{"compound": "gaseous Se(vinyl)⁺", "system": "singlet, rearranged, cation of: vinylselenium", "method": "ωB97X-D3(BJ)", "remark": "a ground state's spin is unsure", "shortest Se-C distance [Å]": 1.734}